Simulation summary

[r2SCAN+rVV10] C5H8LiNO4 (P1): H 1s orbital occupancy per atom = 0.6, normalized first moment of the occupied H 1s projected density of states about the VBM = -5.20 eV
[HSE06] CsCuSeBr6 (C2): theoretical min. direct gap = 1.86 eV, theoretical band gap including spin-orbit coupling = 1.77 eV
[r2SCAN] Ca2PdCu4Ga3 (P-4m2): K0 = 82 GPa
[r2SCAN] Ba2Pd3CuSn4 (No. 115): Cu–Sn nearest-neighbor distance = 2.68 Å, Pd–Sn nearest-neighbor distance = 2.68 Å, Ba–Pd nearest-neighbor distance = 3.56 Å
[r2SCAN] VCrPd (P4/nmm): unscreened free-electron (Drude) plasma energy = 2.26 eV, minimum unscreened plasma energy over polarizations = 1.62 eV, lowest volume plasmon energy Ep = 10.75 eV, fraction of incident sunlight absorbed by an opaque specimen = 40 %, VLT (10 nm film) = 17 %, spectral width of the indefinite-permittivity range = 0.00 eV
[r2SCAN] V4CrRu5 (No. 123): average Bader volume per V atom = 9.1 Å³, average Bader volume per Cr atom = 11.4 Å³, average Bader volume per Ru atom = 17.6 Å³
[r2SCAN] GdO(OH) (No. 11): O–H nearest-neighbor distance = 0.96 Å, Gd–O nearest-neighbor distance = 2.30 Å
[r2SCAN] AlVO4 (No. 63): hole effective mass along a = 1.4 m_0, mh* along b = 2.5 m_0, hole effective mass along c = 3.4 m_0
[r2SCAN] Y3Ir2AuIn3 (No. 189), 193Ir Mössbauer spectroscopy: Ir IS vs. Ir metal = 1.00 mm/s
[r2SCAN+U] RbPu2Cl5 (No. 140): average Bader volume per Rb atom = 28.0 Å³, average Bader volume per Pu atom = 22.5 Å³, average Bader volume per Cl atom = 30.6 Å³
[r2SCAN] CaYPt4 (No. 216): 3d-projected local density of states at the Fermi level per eV per calcium atom = 0.28, 4d-projected local density of states at the Fermi level per eV per yttrium atom = 0.68, 5d-projected local density of states at the Fermi level per eV per platinum atom = 0.54
[r2SCAN+rVV10] RbY2InSe4 (No. 187): formation energy per atom = -1.77 eV atom⁻¹